At the dielectric-dependent r2SCAN hybrid on r2SCAN geometries level, O_i at the 90° C-core Shockley partial in the basal plane of silicon carbide in P6_3mc (4H polytype, Burgers vector 1/3⟨1-100⟩, line along ⟨11-20⟩, glide plane (0001), core structure: glide set, with the single-period reconstruction, one defect per 12.3 Å of line) (remark: the same calculation in r2SCAN missed its lab check in Si; the core shifts or is rebuilt, so it depends on the defects' spacing) shows a defect–dislocation interaction energy at EF = Eg/2 above the VBM, attraction counted as positive, charge +1 at the core and 0 in bulk of 5.09 eV.
According to HSE06 on r2SCAN geometries, Ga-site Ni impurity at the Lomer edge dislocation with P core in gallium phosphide in F-43m (Burgers vector 1/2⟨110⟩, line along ⟨110⟩, glide plane (001), core structure: 5/7 ring, one defect per 15.4 Å of line) (remark: the same calculation in r2SCAN missed its lab check in Si; may be much too strong, as the cell's other dislocations add to the shear; the crystal between the cell's cores is strongly sheared) has a defect–dislocation binding energy for q = 0, positive for attraction of 0.66 eV.
According to HSE06 on r2SCAN geometries, substitutional B on the Ga site at the As-core 30° Shockley partial in gallium arsenide in F-43m (Burgers vector 1/6⟨112⟩, line along ⟨110⟩, glide plane (111), core structure: glide set, with its core atoms paired along the line, one defect per 16.0 Å of line) (remark: the same calculation in r2SCAN missed its lab check in Si) has a defect–dislocation binding energy for q = 0, positive for attraction of 0.33 eV.
At the DFT (r2SCAN) level, interstitial lithium atom at a 30° Shockley partial dislocation in silicon in Fd-3m (Burgers vector 1/6⟨112⟩, line along ⟨110⟩, glide plane (111), core structure: glide set, with its core atoms paired along the line, one defect per 15.4 Å of line) (remark: this method missed its lab check) shows a segregation energy to the dislocation with EF at VBM + 0.14 eV, sign chosen so that positive means attraction of 0.48 eV and a segregation energy to the dislocation with EF at VBM + 0.73 eV, sign chosen so that positive means attraction of 0.48 eV.